First-principles data

## CsMgMnBi2 (I-4m2, no. 119)
r2SCAN results
bulk modulus: 20 GPa

## Zr2IrPd5(112) surface (P4/mmm, no. 123)
r2SCAN results
surface energy: 1.99 J/m2

## Nd2CoMnO6 (P21/c)
HSE06 results
density: 7.19 g/cm³

## Ba3BiSnO4 (P4/nmm)
r2SCAN results
density: 6.84 g/cm³
energy above competing phases: 67 meV/atom
cohesive energy: 4.78 eV/atom
states at Fermi level: 0.13 per eV per atom

## Lu2B4O9 (Pc, no. 7)
HSE06 results
calculated band gap: 6.93 eV

## Ba2O(O2) (I41/amd)
PET-MAD, harmonic, on a structure that the potential relaxed and DFT didn't results
lowest optical phonon at Γ (negative if imaginary) by a learned potential: 66 cm⁻¹
highest phonon at Γ without the LO shift by a learned potential: 928 cm⁻¹
lowest phonon among the waves that double the cell (negative if imaginary) by a learned potential: 49 cm⁻¹
most imaginary phonon (negative, or 0 if there is none) by a learned potential: 0 cm⁻¹
top of the phonon spectrum by a learned potential: 940 cm⁻¹
mean phonon frequency by a learned potential: 221 cm⁻¹

## MoIrAl3 (Cmcm, no. 63)
r2SCAN results
density: 8.55 g/cm³
energy above competing phases: 154 meV/atom
cohesive energy: 5.21 eV/atom
states at Fermi level: 0.51 per eV per atom

## ScMo2N3 (P1), no spin
r2SCAN results
formation energy: -1.03 eV/atom